Relaxed structures from a DFT study of NH2NH adsorbed on Mo(110) precovered with 3.6 PF3 per nm²

They can include metastable forms and reference structures, such as a clean host or a free molecule. Learned potentials proposed many of the starting structures, and made any amorphous part.

A slab (F12H3Mo64N2P4), relaxed in rev-vdW-DF2 with the first 32 atoms held:
85
Lattice="10.9074 0 0 -3.6358 10.2836 0 0 0 22.5" pbc="T T F"
Mo 0 0 6
Mo 2.727 0 6
Mo 5.454 0 6
Mo 8.181 0 6
Mo -0.909 2.571 6
Mo 1.818 2.571 6
Mo 4.545 2.571 6
Mo 7.272 2.571 6
Mo -1.818 5.142 6
Mo 0.909 5.142 6
Mo 3.636 5.142 6
Mo 6.363 5.142 6
Mo -2.727 7.713 6
Mo 0 7.713 6
Mo 2.727 7.713 6
Mo 5.454 7.713 6
Mo 0.909 1.285 8.226
Mo 3.636 1.285 8.226
Mo 6.363 1.285 8.226
Mo 9.089 1.285 8.226
Mo 0 3.856 8.226
Mo 2.727 3.856 8.226
Mo 5.454 3.856 8.226
Mo 8.181 3.856 8.226
Mo -0.909 6.427 8.226
Mo 1.818 6.427 8.226
Mo 4.545 6.427 8.226
Mo 7.272 6.427 8.226
Mo -1.818 8.998 8.226
Mo 0.909 8.998 8.226
Mo 3.636 8.998 8.226
Mo 6.363 8.998 8.226
Mo 8.188 0.027 10.44
Mo -1.802 5.146 10.446
Mo 2.724 7.714 10.418
Mo 8.167 7.691 10.431
Mo -0.899 10.278 10.422
Mo 5.449 -0.001 10.478
Mo -0.908 2.579 10.475
Mo 1.819 2.56 10.484
Mo 4.546 2.574 10.496
Mo 7.252 2.57 10.461
Mo 0.898 5.123 10.456
Mo 3.647 5.141 10.497
Mo 6.383 5.148 10.453
Mo 0.002 7.718 10.478
Mo 5.446 7.72 10.475
Mo -3.628 10.276 10.476
Mo 0.894 1.293 12.6
Mo 3.671 1.268 12.642
Mo 9.103 1.272 12.592
Mo -0.937 6.427 12.599
Mo 4.588 6.438 12.609
Mo 7.29 6.418 12.592
Mo -1.805 8.998 12.643
Mo 0.893 9.012 12.641
Mo 3.609 8.995 12.638
Mo 6.379 9.013 12.598
Mo 6.399 1.262 12.653
Mo 0.02 3.849 12.653
Mo 5.43 3.823 12.7
Mo 8.11 3.814 12.677
Mo 2.731 3.921 12.653
Mo 1.769 6.385 12.676
N 4.014 3.516 14.334
N 3.824 2.132 14.749
P 7.694 3.001 14.804
P 1.109 5.696 14.797
P 4.03 8.41 14.856
P -1.884 9.504 14.915
F 0.301 4.242 15.029
F 6.659 1.668 15.05
H 3.979 4.143 15.151
F 4.555 6.886 15.188
H 4.624 1.799 15.305
H 2.972 2.052 15.321
F 1.141 0.663 15.392
F 0.083 6.498 15.73
F 5.156 9.125 15.727
F 8.806 2.378 15.771
F -0.557 9.664 15.803
F 6.965 3.84 15.96
F 2.14 5.376 15.993
F 2.913 8.411 15.987
F -2.693 8.641 15.969

A slab (F12H3Mo64N2P4), relaxed in rev-vdW-DF2 with the first 32 atoms held:
85
Lattice="10.9074 0 0 -3.6358 10.2836 0 0 0 22.5" pbc="T T F"
Mo 0 0 6
Mo 2.727 0 6
Mo 5.454 0 6
Mo 8.181 0 6
Mo -0.909 2.571 6
Mo 1.818 2.571 6
Mo 4.545 2.571 6
Mo 7.272 2.571 6
Mo -1.818 5.142 6
Mo 0.909 5.142 6
Mo 3.636 5.142 6
Mo 6.363 5.142 6
Mo -2.727 7.713 6
Mo 0 7.713 6
Mo 2.727 7.713 6
Mo 5.454 7.713 6
Mo 0.909 1.285 8.226
Mo 3.636 1.285 8.226
Mo 6.363 1.285 8.226
Mo 9.089 1.285 8.226
Mo 0 3.856 8.226
Mo 2.727 3.856 8.226
Mo 5.454 3.856 8.226
Mo 8.181 3.856 8.226
Mo -0.909 6.427 8.226
Mo 1.818 6.427 8.226
Mo 4.545 6.427 8.226
Mo 7.272 6.427 8.226
Mo -1.818 8.998 8.226
Mo 0.909 8.998 8.226
Mo 3.636 8.998 8.226
Mo 6.363 8.998 8.226
Mo 8.192 0.023 10.44
Mo 1.828 2.584 10.442
Mo 0.897 5.129 10.447
Mo 6.361 5.147 10.426
Mo -2.714 7.734 10.444
Mo 2.728 7.707 10.406
Mo 5.441 0.001 10.487
Mo 4.551 2.56 10.486
Mo 7.268 2.579 10.489
Mo 9.996 2.564 10.482
Mo 3.648 5.148 10.469
Mo 9.085 5.142 10.484
Mo 0.001 7.707 10.478
Mo 5.457 7.711 10.485
Mo -0.932 10.281 10.456
Mo 7.266 10.27 10.456
Mo 0.924 1.286 12.645
Mo 9.052 1.262 12.626
Mo 8.184 3.828 12.621
Mo 2.702 3.859 12.581
Mo 5.402 3.882 12.645
Mo -0.906 6.433 12.611
Mo 4.547 6.393 12.632
Mo 7.274 6.432 12.644
Mo -1.814 8.986 12.632
Mo 0.875 8.968 12.585
Mo 3.608 8.975 12.643
Mo 6.334 9.004 12.601
Mo 6.384 1.229 12.663
Mo 3.658 1.332 12.682
Mo -0.004 3.86 12.653
Mo 1.781 6.373 12.676
N 5.068 1.636 14.325
N 5.191 3.027 14.748
P 1.392 5.468 14.78
P 1.216 0.658 14.864
P 7.543 5.795 14.857
F 0.198 4.33 15.044
P 3.482 8.957 14.985
H 5.063 1.013 15.145
F 8.053 4.231 15.145
F -1.877 9.42 15.174
H 4.356 3.332 15.27
H 6.014 3.138 15.356
F 2.5 4.566 15.57
F 2.073 9.218 15.725
F 4.295 10.027 15.844
F 0.02 0.571 15.909
F 2.25 1.365 15.86
F 6.336 5.666 15.902
F 8.578 6.441 15.873
F 3.88 7.69 15.863
F 0.995 6.316 16.067

A slab (F12H3Mo64N2P4), relaxed in rev-vdW-DF2 with the first 32 atoms held:
85
Lattice="10.9074 0 0 -3.6358 10.2836 0 0 0 22.5" pbc="T T F"
Mo 0 0 6
Mo 2.727 0 6
Mo 5.454 0 6
Mo 8.181 0 6
Mo -0.909 2.571 6
Mo 1.818 2.571 6
Mo 4.545 2.571 6
Mo 7.272 2.571 6
Mo -1.818 5.142 6
Mo 0.909 5.142 6
Mo 3.636 5.142 6
Mo 6.363 5.142 6
Mo -2.727 7.713 6
Mo 0 7.713 6
Mo 2.727 7.713 6
Mo 5.454 7.713 6
Mo 0.909 1.285 8.226
Mo 3.636 1.285 8.226
Mo 6.363 1.285 8.226
Mo 9.089 1.285 8.226
Mo 0 3.856 8.226
Mo 2.727 3.856 8.226
Mo 5.454 3.856 8.226
Mo 8.181 3.856 8.226
Mo -0.909 6.427 8.226
Mo 1.818 6.427 8.226
Mo 4.545 6.427 8.226
Mo 7.272 6.427 8.226
Mo -1.818 8.998 8.226
Mo 0.909 8.998 8.226
Mo 3.636 8.998 8.226
Mo 6.363 8.998 8.226
Mo 0.901 5.115 10.439
Mo 6.353 5.147 10.423
Mo -2.714 7.735 10.431
Mo 2.73 7.711 10.418
Mo 7.256 10.28 10.446
Mo 5.442 0 10.498
Mo 8.191 0.019 10.456
Mo 1.838 2.572 10.461
Mo 4.543 2.567 10.496
Mo 7.271 2.582 10.485
Mo 9.997 2.563 10.475
Mo 3.641 5.143 10.477
Mo 9.081 5.15 10.477
Mo 0.007 7.705 10.475
Mo 5.452 7.708 10.478
Mo -0.929 10.278 10.453
Mo 8.196 3.848 12.604
Mo -0.012 3.871 12.591
Mo 5.416 3.875 12.642
Mo -0.923 6.414 12.597
Mo 1.846 6.431 12.637
Mo 4.561 6.414 12.641
Mo 7.258 6.429 12.643
Mo -1.837 9.009 12.592
Mo 0.866 8.986 12.609
Mo 6.391 8.998 12.6
Mo 6.359 1.22 12.653
Mo 0.98 1.328 12.677
Mo 3.66 1.318 12.701
Mo 9.07 1.291 12.652
Mo 2.691 3.88 12.653
Mo 3.684 9.041 12.676
N 5.076 1.625 14.334
N 5.266 3.01 14.748
P 1.389 2.149 14.802
P 4.345 9.731 14.797
P 7.379 5.886 14.901
P 1.446 7.006 14.863
F 8.79 0.9 15.028
F 2.432 3.475 15.05
H 5.112 0.998 15.151
F 0.905 8.518 15.207
H 6.119 3.089 15.32
H 4.466 3.342 15.305
F 7.986 4.42 15.331
F 0.344 6.268 15.745
F 5.37 8.927 15.73
F 0.276 2.785 15.76
F 6.075 5.717 15.82
F 2.104 1.31 15.966
F 8.226 6.71 15.958
F 2.58 7.014 15.977
F 3.314 10.052 15.993

A slab (F12H3Mo64N2P4), relaxed in rev-vdW-DF2 with the first 32 atoms held:
85
Lattice="10.9074 0 0 -3.6358 10.2836 0 0 0 22.5" pbc="T T F"
Mo 0 0 6
Mo 2.727 0 6
Mo 5.454 0 6
Mo 8.181 0 6
Mo -0.909 2.571 6
Mo 1.818 2.571 6
Mo 4.545 2.571 6
Mo 7.272 2.571 6
Mo -1.818 5.142 6
Mo 0.909 5.142 6
Mo 3.636 5.142 6
Mo 6.363 5.142 6
Mo -2.727 7.713 6
Mo 0 7.713 6
Mo 2.727 7.713 6
Mo 5.454 7.713 6
Mo 0.909 1.285 8.226
Mo 3.636 1.285 8.226
Mo 6.363 1.285 8.226
Mo 9.089 1.285 8.226
Mo 0 3.856 8.226
Mo 2.727 3.856 8.226
Mo 5.454 3.856 8.226
Mo 8.181 3.856 8.226
Mo -0.909 6.427 8.226
Mo 1.818 6.427 8.226
Mo 4.545 6.427 8.226
Mo 7.272 6.427 8.226
Mo -1.818 8.998 8.226
Mo 0.909 8.998 8.226
Mo 3.636 8.998 8.226
Mo 6.363 8.998 8.226
Mo 2.728 0.017 10.443
Mo 7.299 2.581 10.441
Mo 9.996 2.573 10.411
Mo 5.449 7.733 10.448
Mo 8.174 7.697 10.432
Mo -0.004 0.016 10.484
Mo 1.808 2.576 10.477
Mo 4.551 2.564 10.474
Mo -1.809 5.141 10.47
Mo 3.621 5.127 10.456
Mo 6.356 5.144 10.47
Mo 0.914 5.161 10.453
Mo -0.007 7.713 10.484
Mo 2.718 7.701 10.461
Mo 1.814 10.252 10.469
Mo 4.54 10.277 10.512
Mo 0.897 1.289 12.606
Mo 3.593 1.28 12.624
Mo 2.726 3.838 12.591
Mo 8.189 3.821 12.592
Mo 5.458 3.852 12.617
Mo -0.933 6.436 12.623
Mo 1.789 6.448 12.636
Mo 4.522 6.37 12.639
Mo 7.257 6.412 12.6
Mo 6.378 8.907 12.648
Mo 0.954 8.98 12.594
Mo 6.325 1.296 12.664
Mo 9.069 1.327 12.666
Mo -0.001 3.863 12.66
Mo -1.86 8.991 12.656
Mo 3.663 9.044 12.717
N 5.141 9.359 14.333
N 9.011 0.451 14.745
P 5.539 1.386 14.844
P 3.794 6.084 14.824
P -0.179 4 15.004
P -1.996 8.899 14.992
H 5.153 8.731 15.149
F 3.927 1.394 15.155
F 2.238 6.454 15.207
H 9.877 0.507 15.299
H 8.231 0.803 15.316
F 3.78 4.696 15.607
F -0.547 5.381 15.713
F 8.114 7.735 15.737
F 5.869 2.59 15.837
F 9.65 3.116 15.797
F -2.705 10.102 15.813
F 5.857 0.226 15.905
F -0.7 8.85 15.911
F 1.043 3.638 15.955
F 4.406 6.941 16.04

A slab (F12H3Mo64N2P4), relaxed in rev-vdW-DF2 with the first 32 atoms held:
85
Lattice="10.9074 0 0 -3.6358 10.2836 0 0 0 22.5" pbc="T T F"
Mo 0 0 6
Mo 2.727 0 6
Mo 5.454 0 6
Mo 8.181 0 6
Mo -0.909 2.571 6
Mo 1.818 2.571 6
Mo 4.545 2.571 6
Mo 7.272 2.571 6
Mo -1.818 5.142 6
Mo 0.909 5.142 6
Mo 3.636 5.142 6
Mo 6.363 5.142 6
Mo -2.727 7.713 6
Mo 0 7.713 6
Mo 2.727 7.713 6
Mo 5.454 7.713 6
Mo 0.909 1.285 8.226
Mo 3.636 1.285 8.226
Mo 6.363 1.285 8.226
Mo 9.089 1.285 8.226
Mo 0 3.856 8.226
Mo 2.727 3.856 8.226
Mo 5.454 3.856 8.226
Mo 8.181 3.856 8.226
Mo -0.909 6.427 8.226
Mo 1.818 6.427 8.226
Mo 4.545 6.427 8.226
Mo 7.272 6.427 8.226
Mo -1.818 8.998 8.226
Mo 0.909 8.998 8.226
Mo 3.636 8.998 8.226
Mo 6.363 8.998 8.226
Mo 8.19 0.018 10.441
Mo 1.836 2.582 10.447
Mo -1.813 5.137 10.414
Mo 0.004 7.731 10.45
Mo 2.716 7.694 10.444
Mo -0.926 10.271 10.446
Mo 5.445 0.001 10.484
Mo -0.905 2.58 10.492
Mo 4.539 2.575 10.495
Mo 7.257 2.561 10.455
Mo 0.904 5.14 10.477
Mo 3.653 5.138 10.475
Mo 6.387 5.15 10.452
Mo -2.723 7.704 10.478
Mo 5.455 7.72 10.47
Mo 7.26 10.267 10.453
Mo 0.903 1.24 12.64
Mo 6.404 1.26 12.61
Mo 9.08 1.271 12.62
Mo 0.036 3.843 12.639
Mo -0.884 6.446 12.65
Mo 1.852 6.416 12.604
Mo 4.569 6.443 12.594
Mo 7.259 6.425 12.612
Mo -1.819 8.986 12.62
Mo 0.887 9.023 12.618
Mo 6.359 8.983 12.598
Mo 3.681 1.258 12.674
Mo 5.429 3.829 12.674
Mo 8.124 3.84 12.657
Mo 2.704 3.909 12.661
Mo 3.616 8.976 12.659
N 4.017 3.514 14.325
N 3.941 2.119 14.755
P 0.416 0.838 14.883
P 7.684 3.65 14.951
P -0.639 6.778 14.972
P 3.476 8.745 14.992
H 4.011 4.139 15.143
H 4.79 1.85 15.275
H 3.121 1.983 15.363
F 9.893 1.127 15.544
F 6.987 2.311 15.545
F -0.044 8.156 15.539
F -3.054 9.669 15.543
F 6.701 4.653 15.728
F 2.947 7.39 15.659
F 0.276 5.825 15.861
F -1.908 6.739 15.929
F 4.772 8.886 15.904
F 2.56 9.723 15.867
F 1.251 1.608 16.037
F 8.842 3.72 16.037
